Simulation summary

| crystal | space group | case | functional | remark | result |
|---|---|---|---|---|---|
| AgCu | #59 | - | DFT-HSE06 | without LO-TO splitting | highest Γ-point phonon frequency 187 cm-1 |
| RhAsSe | P213 | - | DD-RSH-CAM | - | calculated Eg^dir 1.836 eV |
| Be2Cd2SSe3 | #8 | - | AK13 | - | effective mass of electrons 0.31 m_0 |
| AlInLa | #194 | - | PET-OMat-S (machine-learned potential) | - | c44 51.57 GPa; isotropic Poisson ratio (VRH) 0.219; polycrystalline longitudinal sound velocity 4.149 km/s; shear sound speed (polycrystalline) 2.489 km/s; θD^el 275.7 K |
| Al3As8Ca6Ga | #1 | - | DFT (LDA) | - | mixing energy relative to Ca3Al2As4 and Ca3Ga2As4 in the C2/c structure -0.026 meV/atom |
| Au3Fe6Ir2Rh | #12 | - | DFT-PBEsol | - | net magnetic moment μ 1.59 μ_B/atom |
| Cd2CsP2Rb | #99 | -0.8% biaxial strain in the (001) plane | DFT-PBEsol | - | lowest Γ-point phonon frequency excluding acoustic modes (imaginary reported as negative) 61.84 cm-1 |
| CGeSi | #156 | -2% uniaxial strain along [0001] | MACE-MPA-0 (machine-learned potential) | without LO-TO splitting | highest Γ-point phonon frequency 661 cm-1 |
| ordered Al0.5Ga0.5Se | #8 | - | DFT (LDA) | - | mean atomic volume 23.7 Å3/atom |
| β-NaFeO2-type magnesium tin nitride | - | - | DFT-r2SCAN | - | static dielectric constant κ 9.5 |
| Sr2SSe | R-3m | - | PET-OMAD-S (machine-learned potential) | - | c44 38.20 GPa; isotropic Poisson ratio (VRH) 0.248; polycrystalline longitudinal sound velocity 4.564 km/s; shear sound speed (polycrystalline) 2.643 km/s; θD^el 287.0 K |
| Cs2O8S2Sr | #166 | - | DFT-r2SCAN | - | crystallographic density Dx 4.180 g/cm³; mean NN distance 1.792 angstrom; unit-cell edge length a 5.671 angstrom; lattice constant c 23.34 angstrom; average of the 6 shortest interatomic distances from the Sr site 2.635 angstrom |
| Ru3AlNi2 | P3m1 | - | DFT-HSE06 | - | mean atomic volume 12.5 Å3/atom |
| MgPt2In | P4/mmm | - | DFT-HSE06 | - | lowest Γ-point phonon frequency excluding acoustic modes (imaginary reported as negative) 92.00 cm-1 |
| Ca2HfSe4 | #139 | - | DFT-r2SCAN | - | lowest Γ-point phonon frequency excluding acoustic modes (imaginary reported as negative) -88.25 cm-1 |
| Ba2CaB2S6 | C2/m | - | HISS | - | hole effective mass mh* harmonically averaged over directions 0.708 m_0 |